Simulation summary

AM05 gives YSc2Al2N5 [Imm2] an orientationally averaged effective hole mass (harmonic average) of 0.377 m0.

GGA-PBEsol predicts that rhombohedral ZnGeN2 [R-3m, No. 166] (+1.5% biaxial strain in the (10-10) plane, other dimensions held) (remark: doubtful) has an orientationally averaged effective hole mass (harmonic average) of 0.639 m0.

GGA-PBEsol gives CaSrZr2O6 [P4/mmm] (remark: doubtful) an orientationally averaged effective hole mass (harmonic average) of 1.242 m0.

r²SCAN gives scheelite LuVO4 an orientationally averaged effective hole mass (harmonic average) of 2.095 m0.